DFT results

1. calcium magnesium oxide (Ca3MgO4) (space group Cmmm), uniaxial [001] strain of +1.6%: DFT (r2SCAN) (remark: without LO-TO splitting) highest Γ-point phonon frequency 532 1/cm
2. Co2AgBO4 (space group I-42m): DFT (r2SCAN) (remark: not the ground state; without LO-TO splitting) highest Γ-point phonon frequency 867 1/cm
3. PdCu2 intermetallic (space group P-3m1): DFT (r2SCAN) (remark: without LO-TO splitting) highest Γ-point phonon frequency 241 1/cm
4. cubic antiperovskite Mg3NAs: DFT (PBEsol) (remark: without LO-TO splitting) highest Γ-point phonon frequency 550 1/cm